* Zn$_{2}$Ni$_{3}$Ge (#164): r²SCAN density of states at the Fermi level 0.49 per eV per atom